Calculated properties

## amorphous InGaZnO4 of low density (5.53 g/cm³), In atom (neighbours O at 2.16, 2.19, 2.21, 2.21, 2.23 and 2.32 Å; nearest metal Zn at 3.04 Å), defect-free, quenched sample 2
r2SCAN ΔSCF results
remark: not checked against measurements; a learned potential made the glass
ΔBE(In 3d) relative to the In mean in the defect-free film: 0.18 eV

## Al/Ir-terminated (110) face of IrAl with one oxygen atom substituted at a top-layer aluminum site, O relaxes off the site
BEEF-vdW on rescaled rev-vdW-DF2 geometries results
remark: the same calculation in rev-vdW-DF2 missed its lab check on pure metals
energy to replace one aluminum atom with oxygen, using gaseous H2O minus H2 as the source and solid aluminum as the sink: 3.22 eV

## wurtzite ZnO (P63mc), C on O's site, charge 0, spin 1, about C1 symmetry, nucleus: O with 4 Zn at 1.97 to 1.98 Å, 3.19 Å from the atom with the most spin
r2SCAN on HSE06 geometries results
oxygen-17 quadrupole coupling constant (QCC): -0.46 MHz
N↑ − N↓ in the atom's Voronoi cell: 0.047 electrons

## amorphous solid Ru30Al45O25, melt-quenched
GGA-PBEsol results
remark: its elements have begun to separate, so it may depend on the cell's size; a learned potential made the glass
volumetric mass density: 5.80 g/cm3

## lanthanum-doped wurtzite GaN (33.3% of cation sites), stress-free, one quasi-random Ga32La16N48 cell
HSE results
remark: not checked against measurements
a lattice parameter: 3.449 angstrom
unit-cell edge c: 5.514 angstrom

## fluorite-type Ga2Pt
GGA-PBEsol results
remark: not checked against measurements
total Fermi surface area, summed over both spins: 37.8 Å⁻²
mean Fermi velocity vF: 11.3 ×10⁵ m/s
g(EF), electronic density of states per atom at the Fermi level: 0.376 states/(eV atom)

## oxygen-deficient antipolar Pbca ZrO2 with cation fractions of 12.5% Al and 6.25% Ge compensated by vacancies at 3.12% of the oxygen positions, stress-free, one quasi-random Zr26Al4Ge2O62 cell
r2SCAN+rVV10 results
average Bader charge of Al: 2.59 e
average Bader charge of Zr: 2.68 e
average Bader charge of Ge: 2.46 e
average Bader charge of O: -1.37 e

## bare Mo(110), reaction HCOOH → O2CH* + H* (by O-H scission), 1.12 nm² cell, gas at 10 Pa
transition-state theory on optB88-vdW//r2SCAN+rVV10 results
remark: r2SCAN+rVV10 missed its lab check on sticking probabilities; with estimated vibrations
log10(net TOF / s⁻¹) at 150 °C, without competing reactions: 4.6
log10(net TOF / s⁻¹) at 250 °C, without competing reactions: 4.5
log10(net TOF / s⁻¹) at 350 °C, without competing reactions: 4.5
log10(net TOF / s⁻¹) at 450 °C, without competing reactions: 4.5

## a-SiO2 (4.1 OH/nm²), SiH2I2 adsorbed, 1.45 nm² cell, gas at 10 Pa
transition-state theory on ωB97M-V//r2SCAN+rVV10 results
remark: not checked against measurements; one patch of a glass that a learned potential made; the slab has a lower form
log10 of the equilibrium fractional coverage of the molecular (non-dissociated) precursor state at 250 °C, ignoring its reactions: -6.4

## bare MgO(100), C atom (bonded to 3 H and Si; one of 3 alike) of intact adsorbed SiMe3Cl, coverage 0.71 per nm²
PBEsol ΔSCF on r2SCAN+rVV10 geometries results
remark: not checked against measurements; at best metastable, as a reacted form is lower
C 1s CLS (ref.: C bonded to 3 H and 1 Si in gas-phase TMSCl): -0.80 eV

## gaseous AsH2(SMe), name: (methanethiolato)arsine
ωB97M-V without VV10//ωB97X-D3(BJ) results
permanent dipole moment (PDM): 1.61 D

## Ca-doped tetragonal (P42/nmc) ZrO2 with Ca on 3.12% of cation sites and compensating vacancies on 1.56% of O sites, stress-free, one quasi-random Zr31CaO63 cell
GGA-PBEsol results
remark: not checked against measurements
smallest pseudocubic lattice constant: 5.078 angstrom
pseudocubic lattice parameter bpc, with apc ≤ bpc ≤ cpc: 5.078 angstrom
longest pseudocubic lattice parameter: 5.169 angstrom

## the reaction C2H5* → CH3* + CH2* on Si-terminated tetragonal MoSi2(112)
rev-vdW-DF2 results
remark: not checked against measurements
surface reaction energy ΔE, each adsorbate in its own cell: -0.01 eV

## one Zr atom on free-standing monolayer 1H-MoS2 with three empty S columns about one ring
HSE06+rVV10 on r2SCAN+rVV10 geometries results
remark: the same calculation in r2SCAN+rVV10 missed its lab check
maximum binding energy over all sites, relative to the free atom (positive = bound): 7.70 eV
saddle-point energy for passing through, measured from the free-atom limit: -5.44 eV
energy at the global minimum site vs. adatom on the pristine sheet: -4.57 eV
energy at the top of the pass-through path measured from the adatom state on the pristine monolayer: -2.31 eV

## wurtzite BeO, S_O center, neutral, averaged over directions
PBEsol (partly with r2SCAN force constants) + T-matrix and Boltzmann transport results
remark: the same calculation in r2SCAN missed its lab check
concentration of defects at which the phonon thermal conductivity at 300 K falls by 10%: 1.2e+19 cm^-3
concentration of defects at which the phonon thermal conductivity at 300 K falls by 50%: 1.7e+20 cm^-3

## 4H-SiC(0001) with 1 ML of H (one atop each surface Si), reaction Si-H* + MoO2Cl2 → Si-MoO2Cl* + HCl, 0.98 nm² cell
r2SCAN+rVV10 results
remark: not checked against measurements; on the hexagonally stacked one of this polytype's two terraces
adsorbed-product state energy with respect to the isolated reactants: 1.07 eV
ΔE_rxn (separated reactants → separated products): 1.31 eV
ΔE_des (gaseous product): 0.24 eV